Simulation summary

formula & space group & system & theory & remark & result \\
\hline
cubic Sc2O3 & Ia-3 & Mg on Sc's site, on the 24d site with 6 O neighbours at a mean 2.12 Å & DFT (r2SCAN) & this charge state isn't settled & nearest-neighbour distance dNN of Mg (neighbour: O), charge +3 2.01 Å; Mg off-site displacement, q = +3 0.19 Å \\
O2 Zr1 & No. 137 & Mg_Zr defect & DD-RSH-CAM & this charge state isn't settled & nearest-neighbour distance dNN of Mg (neighbour: O), charge +2 1.91 Å; Mg off-site displacement, q = +2 0.58 Å \\